We ran r2SCAN+U on orthorhombic beryllium aluminum molybdenum oxide (BeAlMoO4) [Pnma] and found that its magnetization M is 0.00 Bohr magnetons per atom.

When Sr4S3 [I-43d] is calculated with r²SCAN, the mean atomic volume is 26.6 Å^3/atom.